We ran LAK ΔSCF on r2SCAN geometries on a Zn atom (with a share of the trapped electrons; neighbours O at 1.92 and 1.99 Å; nearest metal In at 2.63 Å; 1.77 Å from the defect) at an O vacancy holding one H (charge -1; as H on metal; the missing O was bonded to 1 In and 3 Zn; nearest metals Zn at 1.6 Å, Zn at 1.8 Å, In at 2.0 Å, Zn at 2.1 Å and Zn at 3.5 Å) in amorphous indium gallium zinc oxide with an atomic ratio of In:Ga:Zn = 1:1:4 (remark: not checked against measurements; a learned potential made the glass; it may ionize in a larger cell; metals trap two of the electrons, and in HSE06 such forms are almost never as stable as charge +1; without the cell's charged background, about 0.2 eV higher per unit of positive charge) and found that its Zn 2p chemical shift in binding energy, referenced to the average of all Zn sites in the defect-free film is 0.23 eV.
We ran PBEsol on Cr on Ag's site in Ag (space group Fm-3m) and found that its local magnetic moment on the solute atom is 3.7 μB and its total magnetization change on defect formation is 4.2 μB.
When Br atom loss from gaseous TaCl₃Br to form TaCl₃ is calculated with ωB97M-V//ωB97X-D3(BJ) (remark: not checked against measurements; a ground state's spin is unsure; spin-contaminated), the bond dissociation energy at 0 K is 3.52 eV.
We ran PBE0-D3(BJ) on r2SCAN+rVV10 geometries on one Kr atom in phosphosilicate glass (P/Si molar ratio 0.125, simulated as Si₃₂P₄O₇₄) (lowest-energy solute site in one amorphous cell, centred 3.02 Å from the nearest atom of the solute-free host, minimum solute–host separation r(Kr–O) = 3.21 Å) (remark: not checked against measurements; the glass is a bond-switching model) and found that its incorporation energy relative to the isolated gas species (negative if bound) is -0.18 eV.
We ran r2SCAN ΔSCF on r2SCAN+rVV10 geometries on a surface Co atom (bonded to 7 Si, and to N of the adsorbate; 0.2 Å below the adsorbate-free surface's top heavy atom) beside intact adsorbed N2 on clean Si-Co-Si trilayer-terminated CoSi₂(111) (coverage = 0.91/nm2) (remark: its lab check passed, but had no case like this; its calibration, in a metal, may not carry over) and found that its Co 2p3/2 core-level binding energy relative to E_F (calibrated against one experimental peak) is 778.65 eV.
When the etch step (*O)SnF3 + HF(g) + H2O(g) → *OH + H2O(g) + SnF4(g) (HF breaking the last Sn-O back bond, with H2O as the proton's relay; once the site has reacted with 2 HF; Sn in place of the reacting Si atom; the site also has a dative bond to *OH) on (101)-oriented α-cristobalite SiO₂ with 4.9 single surface silanol groups per square nanometer (1.63 nm² supercell) is calculated with HSE06-D3(BJ)//r2SCAN+rVV10 with a ωB97M-V cluster correction (remark: r2SCAN+rVV10 missed its lab check on barriers; a barrierless path may exist; a higher saddle may lie on the way; a lower adsorbed state, with the proton already passed, may exist; a proton is already shared or passed in the adsorbed state; the saddle covers only a later part of the step), the ΔE‡ relative to the adsorbed reactants is 1.04 eV.
When orthorhombic Pca2_1 ZrO₂ with La and Ti on 6.25% and 3.12% of the cation sites and compensating V_O on 1.56% of the O sites (zero stress, one Zr₂₉La₂TiO₆₃ special quasirandom structure (SQS)) is calculated with HSE06, the direction-averaged clamped-strain static permittivity is 27.1, the ε_11^S (static, a = long axis) is 22.5, the ε_22^S (static) is 28.3 and the ε_33^S (static, polar axis c) is 30.6.
When an N atom (in C4H14HfN3; bonded to 2 H and Hf; accepting an H bond from N) of the adsorbed product of the step N-Hf(NMe2)3* + NH3 → N-Hf(NH2)(NMe2)2* + HNMe2 (earlier: Hf(NMe2)4 binds at N-H and loses NMe2 as HNMe2) on (0001) surface of β-Si₃N₄ with NH₂ and NH coverages of 6.0 and 6.0 nm⁻² (coverage = 0.67/nm2) is calculated with r2SCAN ΔSCF on r2SCAN+rVV10 geometries (remark: not checked against measurements; the product may have lower forms), the N 1s XPS peak shift in binding energy, referenced to N with 3 bonded H neighbours in NH₃ vapour is -4.35 eV, the initial-state contribution to the N 1s core-level shift relative to N bonded to 3 H in gas-phase NH₃ is -1.70 eV and the final-state component ΔE_final of the N 1s shift from N bonded to 3 H in NH₃ gas is -2.65 eV.
When an isolated slab with 6 metal-atom layers built from bulk P21/c HfO₂ in the (100) orientation (p(2×1) cell, clean slab) is calculated with r2SCAN+rVV10 (remark: not checked against measurements), the surface excess stress parallel to the cell edge of length 10.37 Å (positive values indicate tension) is 0.73 N/m, the transverse surface stress (90° to the 10.37 Å cell axis, tensile > 0) is -0.35 N/m and the magnitude of the surface stress f_xy (x along the 10.37 Å cell edge) is 0.01 N/m.
We ran ωB97M-V//PBE0-D3(BJ) on the gas-phase reaction Ir(acac)(CO)2 + H2 → IrH(CO)2 + Hacac (acac: acetylacetonato) (remark: not checked against measurements) and found that its reaction enthalpy change, ΔH_rxn (298 K) is 183.9 kJ mol⁻¹, its ΔG_rxn at 298 K and 1 bar is 155 kJ mol⁻¹, its ΔG_rxn at 500 K and 1 bar is 135 kJ mol⁻¹ and its ΔG_rxn at 700 K and 1 bar is 116 kJ mol⁻¹.
We ran ωB97M-V//r2SCAN+rVV10 on the ligand transfer F* + AlCl(CH3)2 → Cl* + AlF(CH3)2, which hands Cl to a top Ga atom (originally bonded to 3 F and 2 O; already with 2 Cl in place of as many F) on fluorinated β-Ga2O3(010), with 11.6 F per nm² (1.37 nm² cell) (remark: r2SCAN+rVV10 missed its lab check on barriers; a higher saddle may lie on the way; other bonds change too; the ligand ends on another atom; the surface is metastable, as it has a lower form) and found that its highest overall barrier between any state and a later state, with the desorption step counted is 1.57 eV.
When fcc-Rh(111)/Si/fcc-Rh(111) with an interfacial Si areal density of 7.1 nm⁻² (bottom-to-top order, close-packed directions parallel, both leads aligned) is calculated with r2SCAN (remark: this method missed its lab check; an idealized interface; the parted faces rebuild; it has moments that may be an artifact), the work of separation for the easiest cleavage plane is 3.95 J/m^2.
When polar orthorhombic (Pca21) Hf₀.₅Zr₀.₅O₂ with Mg on 3.12% of the cation sites and compensating vacancies on 1.56% of the O sites (Zr₁₆Hf₁₅MgO₆₃ SQS supercell, one configuration, matched to the polar phase's (001) plane at -1% biaxial strain, own lowest-energy orientation) is calculated with HSE06 on r2SCAN+rVV10 geometries (remark: not checked against measurements), the calculated band gap (counting any defect levels) is 5.28 eV.
We ran r2SCAN+rVV10 on Si(100)-(2×1), with one Br on each dimer atom (remark: a thin slab's edges, which may be those of its other face) and found that its valence band maximum relative to vacuum is -5.89 eV and its CBM vs. vacuum is -4.67 eV.
When the gas-phase dissociative electron attachment e⁻ + Ti(NMe2)(OH)2 → Ti(OH)2 + NMe2⁻ is calculated with r2SCAN-D4//ωB97X-D3(BJ) (remark: not checked against measurements), the minimum energy thermochemically required for the reaction at 0 K is 3.10 eV.
We ran RPBE on rescaled r2SCAN geometries on a free-standing (100) nanofilm (thickness 0.66 nm) of CoSi (space group P2₁3) (12 atomic planes, top and bottom both Co/Si-terminated, each 0.87 Å from the next Co/Si layer inward as cut, ordered overlayer of 5.2 N adatoms per nm² on the upper surface) (remark: this method missed its lab check on elements' work functions) and found that its electron work function W, mean of the top and bottom sides is 4.66 eV.
When the electron-induced heterolytic cleavage CoH₂F → CoHF⁺ + H⁻ in the gas phase is calculated with CCSD(T)//ωB97X-D3(BJ) (remark: not checked against measurements; some of this molecule's thresholds have a large triples correction; a ground state's spin is unsure; a species has a lower, rearranged form), the minimum energy thermochemically required for the reaction at 0 K is 10.62 eV.
We ran r2SCAN on an extra C atom in amorphous TaN (in one cell, at the most stable site, with nearby atoms Ta 2.07, Ta 2.08, Ta 2.10, Ta 2.16, Ta 2.22 Å away) (remark: a learned potential made the glass) and found that its ν_min of the three C modes (host fixed) is 605 1/cm, its median of the three carbon vibration frequencies in the frozen-host approximation is 733 1/cm and its C vib. freq. (highest of 3, fixed host) is 739 1/cm.
When a surface Ti atom (bonded to 5 N, and to O of the adsorbate; 0.1 Å below the adsorbate-free surface's top heavy atom) beside intact adsorbed EtCOOH on bare TiN(100) (coverage 0.86 per nm²) is calculated with PBEsol ΔSCF on r2SCAN+rVV10 geometries (remark: its lab check passed, but had no case like this; at best metastable, as a reacted form is lower), the Ti 2p3/2 chemical shift referenced to the substrate's own Ti 2p3/2 line is 0.16 eV.
We ran r2SCAN-D4//PBE0-D3(BJ) on the gas-phase reaction Ti(NiPr2)(OMe)3 → TiH(OMe)3 + iPrN=CMe2 (remark: not checked against measurements; the saddle lies below the separated products) and found that its ΔH^‡(298 K), single step is 167.6 kJ mol⁻¹.
When perovskite SrTiO₃ with 1 substitutional W_Ti and 1 V_Sr in 8 formula units (lowest arrangement found, stress-free, space group R3) is calculated with HSE06 on r2SCAN+rVV10 geometries (remark: not checked against measurements), the calculated band gap is 3.10 eV.
We ran r2SCAN+rVV10 on polar orthorhombic (Pca21) ZrO₂ with Ba on 3.12% of the cation sites and compensating vacancies on 1.56% of the O sites ((111) layer under equibiaxial strain of +2%, one Zr₃₁BaO₆₃ special quasi-random cell, domain-wall-free switching through Pbcm with oxygen displaced across the cation layers) (remark: not checked against measurements) and found that its ferroelectric switching energy barrier is 139.0 meV per formula unit, its energy of the switched state relative to the initial state, with the dopant sites unchanged is 2.3 meV per formula unit, its ferroelectric polarization P_s along c, half of the total reversal 2P_s is 67.8 μC cm⁻² and its out-of-plane spontaneous polarization is 38.6 μC cm⁻².
We ran r2SCAN+rVV10 on Nb,N-codoped monoclinic Hf₀.₅Zr₀.₅O₂ (P21/c) with Nb on 12.5% of cation sites and N on 6.25% of anion sites (zero stress, one Hf₁₄Zr₁₄Nb₄O₆₀N₄ special quasirandom structure (SQS)) (remark: not checked against measurements) and found that its ε_∞ (mean) is 5.18.
We ran r2SCAN with half a core hole on an O atom (neighbours In at 2.06 Å (which has 5 O), In at 2.13 Å (5 O), In at 2.21 Å (5 O), In at 2.45 Å (5 O); 2.4 Å from the defect) at an O vacancy (charge +2; the missing O was bonded to 2 In and 2 Ga; nearest metals Ga at 2.2 Å, In at 2.3 Å, In at 2.5 Å, Ga at 2.8 Å and Zn at 3.3 Å) in amorphous In-Ga-Zn oxide (In:Ga:Zn = 4:1:1) (remark: such values missed their lab check; a learned potential made the glass; includes a lasting rearrangement of the glass) and found that its O K-edge absorption onset shift relative to the same atom without the defect is 0.12 eV and its O K-edge NEXAFS centroid shift referenced to the same atom without the defect is -0.18 eV.
We ran transition-state theory on optB88-vdW//r2SCAN+rVV10 on the reaction O-H* + hexyne → O-(hexyne·H)* (hexyne = 3-hexyne) on a-MoO₃ surface (4.1 OH nm⁻²) representing the native oxide of molybdenum (supercell area 1.46 nm², p_gas = 10 Pa) (remark: r2SCAN+rVV10 missed its lab check on sticking probabilities; a structure isn't fully relaxed; one patch of a glass that a learned potential made; the product can fall back, so it assumes a further step that takes 1 s) and found that its log10 of the net rate per site in s⁻¹ at 150 °C, ignoring competing reactions is -0.9, its log10 of the net rate per site in s⁻¹ at 250 °C, ignoring competing reactions is -0.9, its log10 of the net rate per site in s⁻¹ at 350 °C, ignoring competing reactions is -0.9 and its log10 of the net rate per site in s⁻¹ at 450 °C, ignoring competing reactions is -2.3.
When a Ga atom occupying a Hf lattice site in HfZrO₄ (space group Pc) (polar orthorhombic phase, Hf and Zr in alternate (001) planes, charge +1, spin 1, about C1 symmetry, nucleus: Zr with 7 O at 2.02 to 2.35 Å, 2.35 Å from the atom with the most spin) is calculated with r2SCAN on HSE06 geometries (remark: a lower, rearranged state exists; the isotropic part is numerically unsure by about 3 MHz; the isotropic part lacks core polarization; in a test radical the isotropic part was over 25% off the all-electron value), the ⁹¹Zr isotropic hyperfine coupling constant is 4.43 MHz.
When the gas-phase dissociative electron attachment e⁻ + Ru(MeCp)2 → Ru(MeCp) + MeCp⁻ is calculated with r2SCAN-D4//ωB97X-D3(BJ) (remark: not checked against measurements), the minimum energy thermochemically required for the reaction at 0 K is 4.29 eV.
When (2,4-dimethylpentadienyl)(ethylcyclopentadienyl)ruthenium adsorbed on a full inhibitor layer of bis(dimethylamino)dimethylsilane (bound by SiMe2(NMe2)2 → SiC6H17N2* + ½ H2; 1.9 per nm²) on bare Ru(0001) slab (1.57 nm² surface unit cell) is calculated with transition-state theory on optB88-vdW//r2SCAN+rVV10 (remark: not checked against measurements; with estimated vibrations), the activation energy of non-dissociative desorption at 250 °C (Arrhenius) is 0.84 eV, the common logarithm of k_des in s⁻¹ for the molecularly adsorbed species leaving intact at 150 °C is 8.9, the common logarithm of k_des in s⁻¹ for the molecularly adsorbed species leaving intact at 250 °C is 10.8 and the common logarithm of k_des in s⁻¹ for the molecularly adsorbed species leaving intact at 350 °C is 12.1.
When hexafluoroacetylacetone (enol) adsorbed on Mo(110), with half a layer of O in threefold hollows (2×1) (undissociated, 0.89 molecules/nm²) is calculated with rev-vdW-DF2 (remark: not checked against measurements; at best metastable, as a reacted form is lower in r2SCAN+rVV10), the electronic adsorption energy ΔE_ads, exothermic negative is -1.12 eV.
When Cu(100)-supported Al2 cluster (lowest in energy among the flat-lying isomers) is calculated with r2SCAN+rVV10, the min. d(Al–Al), intracluster is 2.65 Å, the nearest-neighbour distance to surface Cu is 2.40 Å, the total Bader charge of the cluster is 1.86 e, the Hirshfeld-partitioned net spin moment on the supported cluster is 0.0 μB and the energy to detach the cluster from the support with its shape held frozen (positive if bound) is 6.09 eV.
When the reaction La-O + NH3 → La-NH2 + H-O of one molecule with one La-O bond in LaAlO₃ in non-crystalline form (at a representative 2.45 Å La–O bond, with the attacked La coordinated by 6 O, and the leaving O by 1 Al and 3 La at 99°, 112° and 121° to that bond) is calculated with PBE0-D3(BJ) on r2SCAN+rVV10 geometries (remark: the same calculation in r2SCAN+rVV10 missed its lab check on reaction energies; a learned potential made the glass; other bonds change too; the search is unsure in glasses with a metal; the attacked bond doesn't fully break), the reaction energy ΔE referenced to the isolated molecule and the bare glass, negative if favorable is 1.58 eV.
When a Mo atom occupying a C lattice site in 4H-SiC (4H phase, hexagonal carbon site, charge state 0, Mo displaced on relaxation as in a vacancy-interstitial pair) is calculated with PBEsol (remark: from a small supercell, whose images affect the defect strongly), the interatomic distance between Mo and the closest of the silicon atoms neighboring it or its unrelaxed position is 2.20 Å, the longitudinal spring constant between molybdenum and its nearest silicon atom among the neighbors of its relaxed and initial positions is 19.9 eV/Å², the molybdenum–silicon separation (2nd–3rd closest Si atoms neighbouring Mo or its initial position) is 2.23 Å, the Mo–Si stretching force constant for the 2nd to 3rd nearest Si atoms among the neighbors of Mo and of its initial site is 16.1 eV/Å², the d(Mo–C) for the 2 closest C neighboring Mo or its starting site is 2.33 Å and the k_stretch(Mo–C) for the 2 nearest C neighbouring Mo or its starting site is 6.7 eV/Å².